First-principles data

Crystal	Symmetry	System	Method	Remark	Result
In4SnTe5(110)	I4/mmm	12.4 Å film	DFT-HSE06	-	DOS within ~0.2 eV of E_F 0.388 states/eV per atom
ordered Sn0.25Ge0.75	C2/m	neutral Ge vacancy (V_Ge) (site 3 of 6), 32-atom cell, Sn-rich	DFT-HSE06	doubtful: it includes the strain energy of another functional's geometry	formation energy 2.80 eV
CaZn3PS2Cl	Immm	-	DFT-r2SCAN	-	mean Zn–neighbor distance (6 nearest neighbors) 2.670 Å
ZrMoCN	P3	Sn at the Zr position (Sn_Zr) (3-fold site), 1 in 9	DFT-r2SCAN	-	DOS within ~0.4 eV of E_F 0.388 states/eV per atom
Ta5Mo2	R-3m	(0001) surface, 6.5 Å film	DFT-HSE06	-	calculated electronic band gap 0.00 eV
LiBH4	Ama2	-	DD-PBE0	-	calculated widest DOS gap near the Fermi level E_F 8.318 eV; calculated ε(lowest unoccupied) − ε(highest occupied) 8.318 eV
Cr2InSe4	I41/amd	Al at the In position (Al_In), 1 in 4	DFT-PBEsol	-	DOS within ~0.4 eV of E_F 0.377 states/eV per atom; spin polarisation near the Fermi level 33.41 %; net spin magnetization integrated over the cell 25.82 μB; highest spin moment of any atom 3.076 μB
Pt2In3	P-3m1	Be at the In position (Be_In) (11-fold site), 1 in 18	DFT-r2SCAN	-	DOS within ~0.4 eV of E_F 0.238 states/eV per atom
Th3Pt4	R-3	neutral Pt vacancy (site 3 of 3), 28-atom cell	MS-PBEl	-	DOS within ~0.4 eV of E_F 0.684 states/eV per atom
Bi2Se3O10	C2/c	Ge at the Se position (Ge_Se) (4-fold site), 1 in 6	DFT-r2SCAN	-	net spin magnetization integrated over the cell 2 μB; highest spin moment of any atom 0.276 μB
CuBiO3(001)	P21/c	8.4 Å film	MACE-MPA-0 (machine-learned potential)	-	surface energy 0.29 J m-2
SrPd3Au2	P6/mmm	-	DFT-r2SCAN	-	DOS within ~0.4 eV of E_F 0.528 states/eV per atom
CdZn2Te3	C2221	B substituting for Zn (site 2 of 2), 1 in 8	DFT-HSE06	-	calculated widest DOS gap near the Fermi level E_F 0.892 eV; net spin magnetization integrated over the cell 1 μB; highest spin moment of any atom 0.180 μB
Sc2InS4	I41/amd	neutral S vacancy, 28-atom cell	DFT-HSE06	-	DOS within ~0.4 eV of E_F 0.152 states/eV per atom
SeO2	Pmc21	Bi at the Se position (Bi_Se) (site 2 of 2), 1 in 8	rVV10	-	net spin magnetization integrated over the cell 1 μB; highest spin moment of any atom 0.585 μB
Al2PAs	Pca21	(100) surface, 6.8 Å film	sX-LDA	-	conduction band minimum below the vacuum level 4.08 eV